{"compound": "SiH(NMe2)3 adsorbed on amorphous SiO2 with 4.1 Si-CH3 per nm²", "system": "molecular adsorbate, areal density 0.69 nm⁻²", "method": "r2SCAN+rVV10", "remark": "one small patch, and a learned potential made the glass", "deformation energy of the surface [eV]": 0.01, "deformation energy of the adsorbate [eV]": 0.02, "interaction energy of the deformed adsorbate and surface [eV]": -0.69, "nonlocal dispersion term of the adsorption energy [eV]": -0.48}